Calculated properties

r²SCAN molecular dynamics gives the recoil ejection of HCl from the surface of reconstructed amorphous SiO$_{2}$ with free OH after addition of HCl at 2.8 per nm² (HCl with no covalent bonds to the surface and its Cl 1.35 Å below the highest atom, kicked as a whole along the outward normal with 0.7143 eV, 1.45 nm² cell, 0 K, single trajectory) (remark: a learned potential made the glass) a local moment μ(HCl) (within atomic spheres, t = 230.8 fs) of 0.00 μB, a local moment μ(HCl) (within atomic spheres, t = 278.8 fs) of 0.00 μB and a local moment μ(HCl) (within atomic spheres, t = 334.3 fs) of 0.00 μB.